When Pt-site Au (Au(Pt)) (next to 3 Pt and 9 Rh) in monoclinic Rh₇Pt₅ [C2/m] (doped with 6.67% gold) is calculated with GGA-PBEsol, the DOS within ~0.4 eV of EF is 1.539 states/eV per atom.

When a neutral Zn vacancy in Sc4IrNi2Zn [R-3m] (32-atom cell) is calculated with r²SCAN, the DOS within ~0.4 eV of EF is 0.596 states/eV per atom.

When orthorhombic Sr₂AuZn₃ [Imm2] is calculated with LDA, the DOS within ~0.4 eV of EF is 0.598 states/eV per atom.

When tetragonal Mg₈YZn₄ [I4/mmm] is calculated with HSE12s, the DOS within ~0.4 eV of EF is 0.310 states/eV per atom.

We ran GGA-PBEsol on Mg substituting for W in WGe2 [I4/mmm] (1 in 9) and found that its DOS within ~0.4 eV of EF is 0.265 states/eV per atom.

We ran vdW-DF2 on Mg substituting for Zn in SrPtZn [P63/mmc] (1 in 8) (remark: doubtful) and found that its DOS within ~0.4 eV of EF is 0.347 states/eV per atom.

When tetragonal Sr₂Cu₆As₅ [I4/mmm] is calculated with r²SCAN, the DOS within ~0.4 eV of EF is 0.278 states/eV per atom.

We ran GGA-PBEsol on neutral antisite Co on the Pt sublattice (Co(Pt)) in tetragonal PdPtCo₂Ge₂ [P4mm] (cell size N_atoms = 24) and found that its DOS within ~0.4 eV of EF is 0.992 states/eV per atom, its spin polarization P close to the Fermi level is -47.60 %, its M_tot per cell is 5.493 μB and its highest spin magnetic moment among all atomic sites is 1.263 μB.

When neutral H in an interstitial position (Hᵢ) in monoclinic Ba₃Mg₂Al₇ [C2/m] (cell size N_atoms = 36) is calculated with r²SCAN, the DOS within ~0.4 eV of EF is 0.407 states/eV per atom.

When Cu-site Mn (Mn(Cu)) (site 1 of 4) in trigonal PdAu₂Cu₄Sn₅ [P3m1] (1/12 substitution) is calculated with HSE, the DOS within ~0.4 eV of EF is 0.344 states/eV per atom, the spin polarization P close to the Fermi level is -1.98 % and the highest spin magnetic moment among all atomic sites is 4.184 μB.

We ran WC on orthorhombic Co₅NiGa₆ [Cmmm] and found that its DOS within ~0.4 eV of EF is 0.594 states/eV per atom, its spin polarization P close to the Fermi level is 10.00 % and its highest spin magnetic moment among all atomic sites is 0.304 μB.

We ran HSE on orthorhombic Au₃Cu₄ [Fmmm] and found that its DOS within ~0.4 eV of EF is 0.218 states/eV per atom.